Simulation summary

layered hexagonal Ga0.75Sc0.25N doped with 16.7 cat% Y, held flat, zero pressure, one Ga28Sc12Y8N48 SQS by r2SCAN+rVV10 (remark: not checked against measurements) → energy relative to the wurtzite phase 164.5 meV per formula unit
gas-phase silylation Rh(C2H4)2(acac) + Si2H6 → Rh(C2H4)2(SiH3) + SiH3OC(CH3)(CHC(CH3)(O)), acac: acetylacetonate by PW6B95-D3(BJ)//ωB97X-D3(BJ) (remark: not checked against measurements; a far lower saddle may exist) → transition-state enthalpy at 298 K (relative to the separated reactants, singlet path, step 1 of 2) 43.0 kJ/mol
the aqueous cleavage of the Zn-O bond of Zn(OH)(H2O)2-OSn(OH)3 (a cluster model of an oxide of In, Ga, Zn or Sn, such as IGZO or ITO) by HF2⁻, 3 further explicit waters, etchant at 1 mol/L, a path on which the metal first binds the new group by ωB97M-V/SMD//B3LYP-D4 (remark: this method missed its lab check; the metal has fewer neighbors than in many solids, so may react far more easily than its film; the metal may hold too few waters; ωB97M-V's barriers on metals are below measured ones; forms with a further bridge, which can be much lower, were left out) → gas-phase electronic part of the Gibbs energy barrier at 25 °C 41.5 kJ/mol, continuum solvation part of the Gibbs energy barrier at 25 °C -17.8 kJ/mol, zero-point part of the Gibbs energy barrier at 25 °C 3.3 kJ/mol, thermal enthalpy part of the Gibbs energy barrier at 25 °C -3.5 kJ/mol, entropic (-TΔS) part of the Gibbs energy barrier at 25 °C 10.3 kJ/mol
amorphous InGaZnO4, O atom (bonded to 2 Ga and 2 Zn; 2.44 Å from the defect) at interstitial H (charge -1; as H on metal; nearest metals Zn at 1.7 Å, Ga at 1.8 Å, Zn at 2.7 Å, Ga at 2.9 Å and Zn at 3.0 Å) by LAK on r2SCAN geometries (remark: such values missed their lab check; a learned potential made the glass; usually not the lowest form at this charge; the sign means little, as η is near 1) → quadrupole coupling C_Q of ¹⁷O -2.64 MHz
Ruddlesden-Popper Sr2TiO4 with 1 La for Sr and 1 Al for Ti in 4 formula units, lowest arrangement found, stress-free, space group Pmm2, the ideal Ruddlesden-Popper cell's axes a ≤ b, single domain at 0 K and fixed strain by r2SCAN+rVV10 with PBEsol's Born charges and ε∞ (remark: this method missed its lab check) → lowest principal static permittivity 19.6, middle principal static permittivity 43.9, highest principal static permittivity 44.9
α-quartz SiO2 [P3221], Ge on Si's site next to N on O's site, charge +1, spin 1, about C1 symmetry, nucleus: O with 1 Si at 1.63 Å and 1 Ge at 1.71 Å, 2.7 Å from the atom with the most spin by PBEsol on HSE06 geometries → isotropic ¹⁷O hyperfine coupling a -7.66 MHz, axial ¹⁷O hyperfine coupling b (A∥ = a + 2b) -4.10 MHz, quadrupole coupling eQVzz/h of ¹⁷O -6.22 MHz, net spin on the atom (in its Voronoi cell) 0.053 electrons
Mo(NH)F5* → Mo(NH)F4* + F* on the Mo/N-terminated β-Mo2N(001) surface by harmonic transition-state theory on RPBE//rev-vdW-DF2 → log10 of the forward rate constant in s⁻¹ (200 °C) 4.0, log10 of the forward rate constant in s⁻¹ (300 °C) 5.4, log10 of the forward rate constant in s⁻¹ (400 °C) 6.3, log10 of the backward rate constant in s⁻¹ (300 °C, per site at unit coverages) -12.2
Ti–O bond cleavage in Ti(OH)3-OTi(OH)3 (a cluster model of TiO2) by HF in aqueous solution, explicit solvation by 3 further H2O, 1 mol dm⁻³ etchant, mechanism in which the metal first coordinates the new ligand by ωB97M-V/C-PCM//B3LYP-D4 (remark: this method missed its lab check; in ωB97M-V/SMD it lies below a neighboring minimum, so is no barrier from that side; includes the metal's uptake of water; the metal may hold too few waters; forms with a further bridge, which can be much lower, were left out) → Gibbs energy of the first transition state relative to the separated reactants (Ti-F forms and H transfer, 25 °C) 19.6 kJ/mol
gaseous HfCp2(OH), name: bis(cyclopentadienyl)(hydroxo)hafnium by ωB97M-V without VV10//ωB97X-D3(BJ) (remark: not checked against measurements) → mean static electronic polarizability 21.5 Å³
gas-phase reaction Zr(OMe)4(OMe2) → Zr(OMe)4 + Me2O by a collision-limit estimate on ωB97M(2)//PBE0-D3(BJ) (remark: not checked against measurements) → log10 of an upper bound on the high-pressure rate constant in s⁻¹ (200 °C) 12.2, log10 of an upper bound on the high-pressure rate constant in s⁻¹ (300 °C) 13.1
gaseous AlCl(SMe)⁻, anion of: chloro(methanethiolato)aluminium by ωB97M-V//ωB97X-D3(BJ) → ground-state spin multiplicity 1
the reaction AlH(acac)* → AlH* + acac* on Al/Co-terminated CoAl(110), acac: acetylacetonate by harmonic transition-state theory on r2SCAN+rVV10//rev-vdW-DF2 (remark: the same calculation in rev-vdW-DF2 missed its lab check on barriers; a much lower path may exist; an earlier saddle may be higher; the slab's lower magnetic state isn't used) → log10 of the forward rate constant in s⁻¹ (200 °C) -9.0, log10 of the forward rate constant in s⁻¹ (300 °C) -5.4, log10 of the forward rate constant in s⁻¹ (400 °C) -2.8, log10 of the backward rate constant in s⁻¹ (300 °C, per site at unit coverages) 4.8
Ta_6 cluster on the clean GaN(10-10) surface by r2SCAN+rVV10 (remark: this method missed its lab check; reactions weren't searched for, so a lower one may exist) → energy of a form that breaks surface bonds, relative to the lowest intact form -1.38 eV
HZO (HfZrO4) [Pc], Al diffusing interstitially, an ordered alloy, path: the lowest for long-range travel along one line, charge +3 by r2SCAN meta-GGA (remark: a rival form or path lies close; not checked against measurements) → migration volume (positive if pressure raises the barrier) -3.0 Å³, slope of the migration barrier with tensile biaxial strain in the (001) plane 114 meV/%, slope of the migration barrier with tensile strain under uniaxial stress along [100] 46 meV/%
rock salt AlN with In on 25% of the cation sites, stress-free, one quasi-random Al36In12N48 cell by r2SCAN+rVV10 → effective coordination number of Al 5.7, mean bond length of Al 2.059 Å, effective coordination number of In 5.9, mean bond length of In 2.209 Å, effective coordination number of N 5.6, mean bond length of N 2.087 Å
added hydrogen atom in amorphous Ni50Zr50, 2.03, 2.05, 2.11 and 2.12 Å from four nearby zirconium atoms, at one cell's lowest-energy site by r2SCAN meta-GGA (remark: a learned potential made the glass) → vibrational frequency of H in the fixed host (lowest of three modes) 1053 cm⁻¹, vibrational frequency of H in the fixed host (middle of three modes) 1170 cm⁻¹, vibrational frequency of H in the fixed host (highest of three modes) 1240 cm⁻¹
Al3Ti [I4/mmm], Al vacancy, D022 structure by r2SCAN meta-GGA (remark: this method missed its lab check on diffusion in compounds) → effective formation energy (stoichiometric crystal at 300 °C) 2.38 eV
amorphous In-Ga-Zn oxide (In:Ga:Zn = 2:1:1), O atom (bonded to 1 In, 1 Ga and 1 Zn; 1.76 Å from the defect) at interstitial H (charge -1; as a hydroxyl; nearest metals In at 2.5 Å, In at 2.7 Å, Zn at 2.8 Å, Zn at 2.8 Å and In at 2.9 Å) by r2SCAN meta-GGA (remark: not checked against measurements; a learned potential made the glass; the structure isn't a minimum in HSE06; metals trap two of the electrons, and in HSE06 such forms are almost never as stable as charge +1; includes a lasting rearrangement of the glass; without the cell's charged background, about 0.2 eV higher per unit of positive charge; with the core hole its sign may differ) → initial-state O 1s binding-energy shift (relative to its element's mean in the defect-free film) 0.07 eV, initial-state O 1s binding-energy shift (relative to the same atom without the defect) 0.51 eV
zinc selenide (ZnSe) [F-43m], slip by 1/2[1-10] on the (111) plane, shuffle set by PBEsol on r2SCAN geometries (remark: not checked against measurements) → unstable stacking fault energy (relaxed only along the normal) 807 mJ/m²
hydroxylated m-ZrO2(-111) with 4.5 bridging OH/nm², MoCl5 adsorbed on a full inhibitor layer of butanethiol (bound by BuSH + OH* → C4H9S* + H2O; 3.0 per nm²), less one molecule per cell,, 1.33 nm² periodic slab, gas held at 10 Pa by transition-state theory on HSE06-D3(BJ)//r2SCAN+rVV10 (remark: not checked against measurements; with estimated vibrations) → log10 of the equilibrium fractional coverage by the intact molecule, ignoring reactions (400 °C) 0.0
H2O on clean monoclinic HfO2(001), intact molecule, surface coverage 0.95 nm^-2 by RPA@PBEsol//r2SCAN+rVV10 (remark: not checked against measurements; the surface is metastable, as it has a lower form; at best metastable, as a reacted form is lower in r2SCAN+rVV10) → adsorption energy (negative if bound) -1.45 eV
*SiHF → *SiF + *H over Ir(111) by RPBE//rev-vdW-DF2 (remark: the saddle is mainly another motion than the bond's breaking) → activation barrier from the adsorbed reactant 0.06 eV
magnesium oxide (MgO) [Fm-3m], N-vacancy pair (NO–VO), most stable configuration of each charge state by HSE06 hybrid DFT (remark: not checked against measurements) → relaxation volume (charge 0) 5.6 Å³
dissociative ionization of gaseous IrO(OH)2 by electron impact to give IrO(OH) + OH⁺ + 2 e⁻ by B2GP-PLYP-D3(BJ)//ωB97X-D3(BJ) (remark: not checked against measurements) → thermochemical threshold energy at 0 K 15.76 eV